DFT results

ωB97M-V/SMD//B3LYP-D4 predicts that the aqueous cleavage of the Ge-O bond of Ge(SiH3)3-OH (a cluster model of SiGe) by acid hydrolysis with H3O⁺ (3 further explicit waters, etchant at 1 mol/L, associative path) (remark: this method missed its lab check; the change with temperature is unreliable) has a Gibbs energy barrier at 80 °C (largest rise from the reactants or any minimum reached first) of 45.4 kJ/mol, a log10 of the Eyring rate per bond in s⁻¹ (80 °C, 1 mol/L of etchant) of 6.1, a Gibbs energy barrier at 160 °C (largest rise from the reactants or any minimum reached first) of 60.2 kJ/mol and a log10 of the Eyring rate per bond in s⁻¹ (160 °C, 1 mol/L of etchant) of 5.7.
PBEsol predicts that the band of the O-H stretch of hydrogen-bonded OH bonded to two Hf (the higher in wavenumber of 2 such; one mode per cell) at the reacting site after the step O-H* + Si2Cl6 → O-Si(SiCl3)Cl2* + HCl (SiCl3 = trichlorosilyl) on hydroxylated monoclinic HfO2(-111) with terminal and bridging OH densities of 2.3 and 2.3 nm⁻² respectively (1.3 nm² cell) (remark: not checked against measurements; the product may have lower forms) has an infrared intensity (per cell, field normal to the surface) of 61 km/mol.
PBEsol ΔSCF on r2SCAN+rVV10 geometries predicts that a surface Ti atom (bonded to 5 N, and to Cl of the adsorbate; 0.1 Å above the adsorbate-free surface's top heavy atom) beside the adsorbed product of the step TaCl5 → TaCl4* + Cl* on clean (100) surface of TiN (coverage 0.86 per nm²) (remark: its lab check passed, but had no case like this; its calibration, in a metal, may not carry over; the product may have lower forms) has a core-level Ti 2p3/2 binding energy (from the Fermi level, calibrated to one measured line) of 455.20 eV.
r2SCAN+rVV10 gives a free-standing (111) film of 6 cation layers cut from polar orthorhombic (Pca21) Hf0.5Zr0.5O2 (polar axis c, Hf and Zr in alternate planes, 1×2 cell, with 2 × (OH⁻ added on the positive face and H⁺ added on the negative face), doped with 2 La for Hf and 1 O vacancy per 91 Å² cell, dopants in the outermost cation layer at the polarization's negative face) (remark: not checked against measurements; includes a lasting rearrangement of the host; sensitive to the arrangement of H) a change on doping in the vacuum-level step (polarization's positive face minus polarization's negative face) of 0.55 eV.
r2SCAN ΔSCF on r2SCAN+rVV10 geometries predicts that a surface O atom (bonded to H and Si, and to Mn of the adsorbate; donating an H bond to O; 0.3 Å below the adsorbate-free surface's top heavy atom) beside the adsorbed product of the step O-H* + Mn(MeCp)(CO)3 → O-Mn(CO)3* + MeCpH on (101)-oriented α-cristobalite SiO2 with a single-silanol surface concentration of 4.9 × 10¹⁴ cm⁻² (coverage 0.61 per nm²) (remark: its lab check passed, but had no case like this; the product may have lower forms) has a core-level O 1s binding energy (from the vacuum level of the adsorbate-free surface, calibrated to one measured line) of 538.73 eV, a core-level O 1s binding-energy shift (relative to the substrate's own line) of 0.76 eV, an initial-state part of the O 1s shift (relative to the substrate's own line) of 0.71 eV and a final-state (screening) part of the O 1s shift (relative to the substrate's own line) of 0.05 eV.
r2SCAN ΔSCF on r2SCAN+rVV10 geometries predicts that a surface Ta atom (bonded to 5 N, and to O of the adsorbate; 0.2 Å below the adsorbate-free surface's top heavy atom) beside intact adsorbed MoOCl4 on uncovered, distorted (100) face of TaN in its cubic phase (coverage 0.65 per nm²) (remark: its lab check passed, but had no case like this; the thin slab distorts; the surface is metastable, as it has a lower form; partly dissociated, with a bond stretched by over 18%; the slab is probably too thin, so it may be 0.4 eV off; at best metastable, as a reacted form is lower) has a core-level Ta 4f7/2 binding-energy shift (relative to the substrate's own line) of 0.25 eV, an initial-state part of the Ta 4f7/2 shift (relative to the substrate's own line) of -0.31 eV and a final-state (screening) part of the Ta 4f7/2 shift (relative to the substrate's own line) of 0.56 eV.
RPBE//rev-vdW-DF2 predicts that the formation of Al* and N(CH3)3* from Al(N(CH3)3)* over the Al-terminated (10-11) facet of Ni2Al3 (remark: this method puts whole depositions too far uphill) has a reaction energy (each species adsorbed separately) of 0.21 eV.
r2SCAN gives an O atom (bonded to 2 Ga and 1 Zn; 3.64 Å from the defect) at interstitial H (charge +1; as a hydroxyl; nearest metals Ga at 2.4 Å, Zn at 2.5 Å, Zn at 2.6 Å, Ga at 2.8 Å and Ga at 3.1 Å) in amorphous Ga-Zn oxide (Ga:Zn = 2:1) (remark: not checked against measurements; a learned potential made the glass; without the cell's charged background, about 0.2 eV higher per unit of positive charge; with the core hole its sign may differ) an initial-state O 1s binding-energy shift (relative to its element's mean in the defect-free film) of 0.28 eV and an initial-state O 1s binding-energy shift (relative to the same atom without the defect) of 0.20 eV.
r2SCAN gives K on Y's site in rhombohedral YOF (R-3m) a distance from the K atom to its nearest neighbour, O (charge +2) of 2.48 Å, a displacement of the K atom from the lattice site (charge +2) of 0.06 Å, a distance from the K atom to its nearest neighbour, F (charge +1) of 2.33 Å, a displacement of the K atom from the lattice site (charge +1) of 0.51 Å, a distance from the K atom to its nearest neighbour, F (charge -1) of 2.42 Å and a displacement of the K atom from the lattice site (charge -1) of 0.22 Å.
HSE06 ΔSCF on r2SCAN+rVV10 geometries gives a C atom (in C13H17HfO; bonded to H, 2 C and Hf; one of 8 alike) of reacted Hf(MeCp)2Me(OMe) (split into C13H17HfO (on O) and CH3 (on Cu)) on clean (111) surface of Cu2O (coverage 0.81 per nm²) (remark: its lab check passed, but had no case like this; another termination may be more stable; the surface is metastable, as it has a lower form; includes a rearrangement of the slab; other products may be lower) a core-level C 1s binding energy (from the vacuum level of the adsorbate-free surface, calibrated to one measured line) of 289.91 eV.
r2SCAN+rVV10 gives the band of the Ga-N stretch of NH bonded to Ga and Hf (mixed with the Ga-N stretch of NH2 bonded to Ga and Hf; one mode per cell) at the reacting site after the step N-H* + HfCl4 → N-HfCl3* + HCl on GaN(10-10), with one NH2 on each top Ga and one H on each top N (1.0 nm² cell) (remark: not checked against measurements; the product may have lower forms) an infrared intensity (per cell, field normal to the surface) of 0.8 km/mol.
RPBE//r2SCAN+rVV10 predicts that the reaction Si-H* + Al(OiPr)3 → Si-Al(OiPr)2* + iPrOH (ligand exchange on a hydrogen-ended surface) on Si(100)-(2×1):H (one H per dimer atom) (1.18 nm² cell) (remark: not checked against measurements; crowded by its periodic images) has an activation barrier (from the adsorbed state) of 0.93 eV, a transition-state energy (relative to the separated reactants) of 1.45 eV and a reverse barrier (from the adsorbed products) of 0.80 eV.
r2SCAN+rVV10//rev-vdW-DF2 predicts that the reaction HI* → H* + I* on Ni-terminated δ-Ni2Si(100) (axes b < a < c) precovered with 6.7 I per nm² (1.05 nm² cell) (remark: the same calculation in rev-vdW-DF2 missed its lab check on clean surfaces' barriers; the barrier may be too high, as the path starts above the reactants' lowest state; the saddle is mainly another motion than the bond's breaking) has an activation barrier from the adsorbed reactant of 0.10 eV and a reverse activation barrier from the separately adsorbed products of 1.11 eV.
r2SCAN ΔSCF on r2SCAN+rVV10 geometries predicts that an N atom (bonded to 2 C and Ta; one of 2 alike) of intact adsorbed Ta(NMe2)5 on bare Mo(110) (coverage 0.89 per nm²) (remark: not checked against measurements; partly dissociated, with a bond stretched by over 18%; at best metastable, as a reacted form is lower; the hole is probably overscreened in this small cell; a charge-transfer final state, so the main line may lie higher) has a core-level N 1s binding-energy shift (relative to N bonded to 2 C and Ta in gaseous Ta(NMe2)5, a mean over 5 such atoms, after adding the adsorbate-free surface's work function) of -0.29 eV and a final-state (screening) part of the N 1s shift (relative to N bonded to 2 C and Ta in gaseous Ta(NMe2)5, a mean over 5 such atoms, after adding the adsorbate-free surface's work function) of -1.78 eV.
r2SCAN gives a Ga atom (bonded to 4 O; 2.43 Å from the defect) at interstitial H (charge -1; as a hydroxyl; nearest metals Ga at 2.4 Å, Zn at 2.6 Å, Zn at 2.7 Å, Zn at 2.8 Å and Zn at 2.8 Å) in amorphous Ga-Zn-O with Ga:Zn = 1:5 (remark: such values missed their lab check; a learned potential made the glass; metals trap two of the electrons, and in HSE06 such forms are almost never as stable as charge +1; includes a lasting rearrangement of the glass) a quadrupole coupling C_Q of ⁷¹Ga of -21.7 MHz and a field-gradient asymmetry η of 0.12.
HSE06 predicts that the Sn–Li complex (SnGa–LiGa) in β-Ga2O3 (charge 0, spin 1/2, on the Ga site with 6 O at a mean 2.00 Å and the Ga site with 6 O at a mean 2.00 Å, about C1 symmetry, nucleus: Ga with 4 O at 1.81 to 1.90 Å, 1.9 Å from the atom with the most spin) (remark: the isotropic part lacks core polarization) has a principal ⁶⁹Ga hyperfine value (smallest in size) of -81.1 MHz, a principal ⁶⁹Ga hyperfine value (middle in size) of -86.2 MHz and a principal ⁶⁹Ga hyperfine value (largest in size) of -89.6 MHz.